DFT results

## monoclinic HfO2 in P2_1/c, Al_Hf-Li_i complex, charge +1, spin 1/2, about C1 symmetry, nucleus: O with 3 Hf at 2.09 to 2.17 Å and 1 O at 2.17 Å, 2.17 Å from the atom with the most spin
HSE results
site-projected net spin of p character (PAW sphere): 0.380 electrons

## AlN, Li_Al-Sc_Al complex, charge 0, spin 1, about Cs symmetry, nucleus: N with 3 Al at 1.88 to 1.91 Å and 1 Li at 2.16 Å, with the most spin, mean of 2 alike
HSE results
site-projected net spin of p character (PAW sphere): 0.480 electrons

## monoclinic O2Zr in P2_1/c, Ga_Zr-F_i complex, charge -1, spin 1/2, about C1 symmetry, nucleus: O with 3 Zr at 2.06 to 2.14 Å, 2.49 Å from the atom with the most spin
HSE results
remark: this charge is never the stable one
site-projected net spin of p character (PAW sphere): 0.030 electrons

## alpha-Al2O3, Zn_Al-Zr_Al complex, charge -1, spin 1/2, about C1 symmetry, nucleus: O with 2 Al at 1.78 to 1.88 Å, 1 Zn at 1.95 Å and 1 Zr at 2.14 Å, 2.14 Å from the atom with the most spin
HSE results
site-projected net spin of p character (PAW sphere): 0.008 electrons

## HfO4Zr in Pc, La_Zr-Si_Hf complex, polar orthorhombic phase, Hf and Zr in alternate (001) planes, charge 0, spin 1/2, about C1 symmetry, nucleus: O with 2 Hf at 2.09 to 2.22 Å, 1 O at 2.19 Å and 1 Zr at 2.20 Å, 2.19 Å from the atom with the most spin
HSE results
remark: a lower, rearranged state exists
site-projected net spin of p character (PAW sphere): 0.309 electrons

## β-Ga2O3, Al_Ga-Mg_Ga complex, charge 0, spin 1/2, on the Ga site with 6 O at a mean 2.00 Å and the Ga site with 6 O at a mean 2.00 Å, about C1 symmetry, nucleus: O with 2 Ga at 1.86 Å and 1 Al at 1.88 Å, 2.65 Å from the atom with the most spin
HSE results
site-projected net spin of p character (PAW sphere): 0.043 electrons